Calculations on monoclinic NdSmCl3 [C2/m, no. 12] with r2SCAN+rVV10 yield a formation energy from the elements of -2.24 eV atom⁻¹.
With DFT (r2SCAN), we obtain for orthorhombic YSc2Sn [Cmcm, no. 63] a formation energy from the elements of -0.55 eV atom⁻¹.
With r2SCAN+rVV10, we obtain for tetragonal ordered Ba0.5Ca0.5Te [I4_1/amd, no. 141] a formation energy from the elements of -1.96 eV atom⁻¹.
With DFT (r2SCAN), we obtain for orthorhombic MgHfZnSn [Pmmm, no. 47] a formation energy from the elements of -0.20 eV atom⁻¹.
Calculations on FeCo2 [Cmcm] with DFT (r2SCAN) yield a formation energy from the elements of -0.11 eV atom⁻¹.
With r2SCAN+rVV10, we obtain for monoclinic K2TlRhCl8 [P2/m, no. 10] a formation energy from the elements of -1.34 eV atom⁻¹.
With DFT (r2SCAN), we obtain for monoclinic K2Zn2Si8O19 [C2, no. 5] a formation energy from the elements of -2.79 eV atom⁻¹.
With DFT (r2SCAN), we obtain for CaScNi2As2 [P63/mmc] a formation energy from the elements of -0.98 eV atom⁻¹.
With DFT (r2SCAN), we obtain for orthorhombic Hf3Ga [Cmcm, no. 63] a formation energy from the elements of -0.29 eV atom⁻¹.
With DFT (r2SCAN), we obtain for SrScIr4 [F-43m] a formation energy from the elements of -0.50 eV atom⁻¹.
Calculations on monoclinic AgPd2O4 [C2/m, no. 12] with DFT (r2SCAN) yield a formation energy from the elements of -0.35 eV atom⁻¹.
With DFT (r2SCAN), we obtain for tetragonal Ta4NiRh [I422, no. 97] a formation energy from the elements of -0.30 eV atom⁻¹.